Simulation summary

At the HSE06 hybrid DFT level, SrBiSbSnO₆ in #146 (remark: doubtful: it includes the strain energy of another functional's geometry) shows a mixing enthalpy with respect to R3 SrBi₂SnO₆ and R3 SrSb₂SnO₆ of 45.22 meV atom⁻¹.